(100) facet of AgCl, reaction Ag* + Cl* + DME(g) → Ag vacancy + AgCl(DME)(g) (DME = 1,2-dimethoxyethane) at a top Ag atom (originally bonded to 4 Cl), 1.81 nm^2 surface supercell; r2SCAN+rVV10 (remark: not checked against measurements; the whole slab distorted, so it may not be the real surface); net reaction energy per atom removed 1.83 eV
bulk solid phase of PbF2 in Fm-3m, etch reaction PbF2(s) + 2 H2(g) → PbH2(g) + 2 HF(g); r2SCAN+rVV10; net reaction energy per atom removed 4.76 eV
ScF3(100) at its fivefold site, reaction Sc* + 3 F* + NH3(g) → Sc vacancy + ScF2(NH2)(g) + HF(g) at a top Sc atom (originally bonded to 5 F), 1.62 nm² cell; HSE06-D3(BJ)//r2SCAN+rVV10 (remark: r2SCAN+rVV10 missed its lab check on which materials etch; includes a rearrangement of the surface; the vacancy's form may be peculiar to r2SCAN+rVV10); net reaction energy per atom removed 7.05 eV
bulk solid phase of GaF3 in R-3c, etch reaction GaF3(s) + CF3COOH(g) → GaF2(CF3COO)(g) + HF(g); r2SCAN+rVV10; net reaction energy per atom removed 2.58 eV
α-AlF3(01-12), six-coordinated site, reaction Al* + 3 F* + 3 HCOOH(g) → Al vacancy + Al(HCOO)3(g) + 3 HF(g) at a top Al atom (originally bonded to 6 F), 1.92 nm^2 surface supercell; RPBE//r2SCAN+rVV10 (remark: r2SCAN+rVV10 missed its lab check on which materials etch); net reaction energy per atom removed 3.70 eV
Fe(110) + adatom, reaction Fe* + 2 HCl(g) + pyridine(g) → FeCl2(py)(g) + H2(g) (py = pyridine) at the added Fe atom (originally bonded to 4 Fe), 1.44 nm^2 surface supercell; RPBE//r2SCAN+rVV10 (remark: not checked against measurements); net reaction energy per atom removed -1.21 eV
amorphous ZrF4, reaction Zr* + 4 F* + 4 Al(CH3)3(g) → Zr vacancy + Zr(CH3)4(g) + 4 AlF(CH3)2(g) at a top Zr atom (originally bonded to 6 F), 1.39 nm² cell; r2SCAN+rVV10 (remark: this method missed its lab check on which materials etch; one site of one small amorphous model); net reaction energy per atom removed 4.30 eV
bulk solid phase of CaF2 in Fm-3m, etch reaction CaF2(s) + 2 HBr(g) → CaBr2(g) + 2 HF(g); RPBE//r2SCAN+rVV10 (remark: only r2SCAN+rVV10 has a lab check's verdict); net reaction energy per atom removed 2.68 eV
bulk CdF2 in Fm-3m, etch reaction CdF2(s) + HBr(g) → CdFBr(g) + HF(g); r2SCAN+rVV10; net reaction energy per atom removed 2.22 eV
bulk solid phase of HfF4 in C2/c, etch reaction HfF4(s) + DME(g) → HfF4(DME)(g) (DME = 1,2-dimethoxyethane); HSE06-D3(BJ)//r2SCAN+rVV10 (remark: only r2SCAN+rVV10 has a lab check's verdict); net reaction energy per atom removed 1.13 eV
(110) facet of CuCl, reaction Cu* + Cl* + HBr(g) → Cu vacancy + CuBr(g) + HCl(g) at a top Cu atom (originally bonded to 3 Cl), 1.60 nm^2 surface supercell; ωB97M-V//r2SCAN+rVV10 (remark: r2SCAN+rVV10 missed its lab check on which materials etch; the whole slab distorted, so it may not be the real surface); net reaction energy per atom removed 2.50 eV
(110) facet of MgF2, reaction Mg* + 2 F* + 2 CH3COOH(g) → Mg vacancy + Mg(CH3COO)2(g) + 2 HF(g) at a top Mg atom (originally bonded to 5 F), 1.58 nm^2 surface supercell; RPBE//r2SCAN+rVV10 (remark: r2SCAN+rVV10 missed its lab check on which materials etch); net reaction energy per atom removed 3.73 eV
bulk solid phase of LiF in Fm-3m, etch reaction LiF(s) + CH3SH(g) → Li(SCH3)(g) + HF(g); r2SCAN+rVV10; net reaction energy per atom removed 3.81 eV
(10-10) facet of LaCl3, reaction La* + 3 Cl* + 2 NMe3(g) → La vacancy + LaCl3(NMe3)2(g) at a top La atom (originally bonded to 8 Cl), 1.96 nm^2 surface supercell; HSE06-D3(BJ)//r2SCAN+rVV10 (remark: not checked against measurements); net reaction energy per atom removed 2.42 eV
bulk solid phase of MnCl2 in R-3m, etch reaction MnCl2(s) + CH3SH(g) → MnCl(SCH3)(g) + HCl(g); rev-vdW-DF2//r2SCAN+rVV10 (remark: only r2SCAN+rVV10 has a lab check's verdict); net reaction energy per atom removed 2.55 eV
pristine monoclinic ZrO2(-111), reaction Zr* + 4 CH3COOH(g) → Zr vacancy holding 4 H + Zr(CH3COO)4(g) at a top Zr atom (originally bonded to 6 O), 1.33 nm^2 surface supercell; rev-vdW-DF2//r2SCAN+rVV10 (remark: r2SCAN+rVV10 missed its lab check on which materials etch); net reaction energy per atom removed -1.77 eV
bulk solid phase of NiF2 in P42/mnm, etch reaction NiF2(s) + 2 H2(g) → NiH2(g) + 2 HF(g); RPBE//r2SCAN+rVV10 (remark: only r2SCAN+rVV10 has a lab check's verdict; another spin state is close in energy); net reaction energy per atom removed 3.28 eV
HfF4(100) surface with one added formula unit of HfF4, reaction Hf* + 4 F* + 2 Ga(NMe2)3(g) → HfF2(NMe2)2(g) + 2 GaF(NMe2)2(g) at the added Hf atom (originally bonded to 6 F), 1.52 nm^2 surface supercell; RPBE//r2SCAN+rVV10 (remark: r2SCAN+rVV10 missed its lab check on which materials etch); net reaction energy per atom removed 0.49 eV
(111) facet of SrF2, reaction Sr* + 2 F* + 2 SiBr4(g) → Sr vacancy + SrBr2(g) + 2 SiFBr3(g) at a top Sr atom (originally bonded to 7 F), 1.29 nm^2 surface supercell; rev-vdW-DF2//r2SCAN+rVV10 (remark: r2SCAN+rVV10 missed its lab check on which materials etch); net reaction energy per atom removed 4.69 eV
bulk solid phase of BaF2 in Fm-3m, etch reaction BaF2(s) + HNMe2(g) → BaF(NMe2)(g) + HF(g); RPBE//r2SCAN+rVV10 (remark: only r2SCAN+rVV10 has a lab check's verdict); net reaction energy per atom removed 4.48 eV
fluorinated α-Al2O3(0001) with 10.2×10¹⁴ F/cm², reaction Al* + 3 F* + 3 CF3COOH(g) → Al vacancy + Al(CF3COO)3(g) + 3 HF(g) at a top Al atom (originally bonded to 3 F and 3 O), restructured surface, 1.37 nm² supercell; r2SCAN+rVV10 (remark: this method missed its lab check on which materials etch; the surface has many rebuilt forms, and lower ones may exist); net reaction energy per atom removed 4.72 eV
ZnF2(110) surface with one added formula unit of ZnF2, reaction Zn* + 2 F* + H(Me2amd)(g) → ZnF(Me2amd)(g) + HF(g) (Me2amd = N,N'-dimethylacetamidinate) at the added Zn atom (originally bonded to 5 F), 1.65 nm^2 surface supercell; HSE06-D3(BJ)//r2SCAN+rVV10 (remark: r2SCAN+rVV10 missed its lab check on which materials etch); net reaction energy per atom removed 1.97 eV
(001) facet of SnF4, reaction Sn* + 4 F* + 2 CF3COOH(g) → Sn vacancy + SnF2(CF3COO)2(g) + 2 HF(g) at a top Sn atom (originally bonded to 6 F), 1.65 nm^2 surface supercell; RPBE//r2SCAN+rVV10 (remark: r2SCAN+rVV10 missed its lab check on which materials etch); net reaction energy per atom removed 1.58 eV
bulk solid phase of YF3 in Pnma, etch reaction YF3(s) + 2 CO(g) → YF3(CO)2(g); r2SCAN+rVV10; net reaction energy per atom removed 3.80 eV